First-principles data

crystal	symmetry	case	observed	theory	result
10H-ZnS	-	(11-20) plane strained biaxially by +1.5%, remaining dimensions unchanged	unstrained ZnS (phase not stated): refractive index 2.3 (at 1000 nm); unstrained ZnS (zinc blende, F-43m): electronic permittivity 5.1	DFT-PBEsol	lowest zone-centre optic mode frequency (negative when imaginary) 27.35 1/cm; average high-frequency dielectric constant 6.099; orientationally averaged refractive index in the long-wavelength limit 2.470
LaRu2GeP	I4mm	-	-	DFT-r2SCAN	lowest zone-centre optic mode frequency (negative when imaginary) 110.4 1/cm